Computed values

Task: estimate the GW (G₀W₀@r²SCAN) result for ordered Cd₀.₂₅Zn₀.₇₅Se₀.₇₅Te₀.₂₅ [R3m].
Answer: calculated band gap E_g 1.71 eV

Task: estimate the rev-vdW-DF2 result for GeS [P3m1] (-1% biaxial strain in the (0001) plane).
Answer: calculated band gap E_g 0.25 eV
Experimentally, unstrained GeS (Pnma) has a band gap of 1.6 eV.

Task: estimate the BLYP result for Ca2S5O [C2].
Answer: calculated band gap E_g 0.68 eV

Task: estimate the HSE06 result for ordered KIn₀.₅Ga₀.₅H₂ [Amm2].
Answer: calculated band gap E_g 1.61 eV

Task: estimate the HLE17 result for paraelectric BaAl₂O₄.
Answer: calculated band gap E_g 5.58 eV
As measured, BaAl2O4 (P63) has a band gap of 5.8 eV (approximate).

Q: What does r²SCAN+D3(BJ) give for In₂Te₅(I)?
A: The calculated band gap E_g is 1.09 eV.

Task: estimate the N12 result for LuNbSe4 [C2/c].
Answer: calculated band gap E_g 0.00 eV

Q: What does HSE06+D3(BJ) give for Sn₄TiS₄Se₆ [P3m1] (at a pressure of 2 GPa)?
A: The calculated band gap E_g is 0.68 eV.

Task: estimate the GW (G₀W₀@HSE06) result for AgInCl4 [I-4] (on the lattice of NaInCl4).
Answer: calculated band gap E_g 4.98 eV

Q: What does optB88-vdW give for Co₂B [I4/mcm] (under biaxial strain of +1.6% in the (001) plane, other dimensions fixed)?
A: The calculated band gap E_g is 0.00 eV.
Experiment gives unstrained Co2B (I4/mcm) a band gap of 0 eV (a metal, no gap).

Q: What does HSE06 give for HfNiSi₂ [Pmn2₁]?
A: The calculated band gap E_g is 0.00 eV.

Q: What does HSE06 give for zincblende BP (+1% uniaxial strain parallel to [110])?
A: The calculated band gap E_g is 1.91 eV.
When unstrained BP (zincblende, F-43m) is measured, the band gap is 2.1 eV (300 K).

Q: What does SCAN give for ordered SrS₀.₂₅Se₀.₇₅ [P4/mmm]?
A: The calculated band gap E_g is 2.66 eV.

Task: estimate the DD-PBE0 result for MgGaAlO₄ [R3m].
Answer: calculated band gap E_g 5.87 eV

Q: What does r²SCAN+rVV10 give for PbSi₃C₃Sn [Pm] (under biaxial strain of +2% in the (001) plane, other dimensions fixed)?
A: The calculated band gap E_g is 0.00 eV.

Q: What does PBEsol0 give for ZnBiI [Cmcm] (+1.6% uniaxial strain parallel to [001]) (remark: doubtful)?
A: The calculated band gap E_g is 0.95 eV.

Q: What does SCAN0 give for TaIrCoAl [R3m] (ε_biax = -3% in the (110) plane)?
A: The calculated band gap E_g is 1.66 eV.

Q: What does HISS give for TaRh₂B₄ [Immm] (-1.5% uniaxial strain parallel to [001])?
A: The calculated band gap E_g is 0.00 eV.

Q: What does r²SCAN give for AlSiP [P3m1] (-1.5% uniaxial strain parallel to [0001])?
A: The calculated band gap E_g is 1.30 eV.

Task: estimate the SCAN result for CaMg₂Ag₂ [I4/mmm] (ε_biax = +2% in the (100) plane).
Answer: calculated band gap E_g 0.00 eV

Task: estimate the HSE06 result for CuSnBi [F-43m] (at 3 GPa).
Answer: calculated band gap E_g 0.00 eV

Q: What does LDA give for CrMn₂Ga [Fm3̄m] (ε_biax = +2.4% in the (001) plane) (remark: doubtful)?
A: The calculated band gap E_g is 0.00 eV.

Q: What does RS-DDH give for Ba₂LaAgF₈ [I4/mmm]?
A: The calculated band gap E_g is 7.86 eV.

Task: estimate the HSE06 result for In₂LuAlSe₅S [P1].
Answer: calculated band gap E_g 1.60 eV